r²SCAN gives Pb on Si's site in 4H-SiC (space group P63mc) (4H polytype, hexagonal (h) Si site, neutral) a shortest Pb–C distance around Pb (×4) of 2.15 angstrom and a Pb–C bond-stretching force constant (4 nearest C neighbours) of 11.7 eV/Å².